First-principles data

Ga12SbTe8Se3 [P3], distant pair by r²SCAN+D4 (remark: doubtful: it includes the strain energy of another functional's geometry) → interaction energy of the pair (negative for attraction) 0.023 eV